Simulation summary

We ran MACE-MPA-0 (machine-learned potential) on Hf1 La4 O12 Ti2 in R-3 and found that its enthalpy of formation is -3.6 eV/atom.
When Ge substituting for Pd in VPd3 in Pm-3m (1 in 24) is calculated with LDA, the spin polarisation of the electronic states near the Fermi level is 80.91 % and the largest on-site spin moment is 1.697 μ_B.
When Zr4Ir4FeCoNi2Al4 in I-42m is calculated with PBEsol, the electronic DOS in a window of about ±0.4 eV centered on the Fermi energy is 0.517 states/eV per atom, the spin polarisation of the electronic states near the Fermi level is 19.26 %, the largest on-site spin moment is 1.001 μ_B, the MAE (positive for easy axis) is -0.013 meV/atom, the Ku is -0.144 MJ/m³ and the orbital contribution to the magnetic moment of the most magnetic element is 0.019 μ_B.
When a (001) film of MnNi2 (about 11 Å thick ({100} on the underlying cubic axes)) is calculated with PBEsol, the length of lattice vector a is 3.502 angstrom, the unit-cell parameter b is 3.502 angstrom, the nearest-neighbor distance averaged over all atoms is 2.446 angstrom and the distance between the outermost atomic planes is 8.976 angstrom.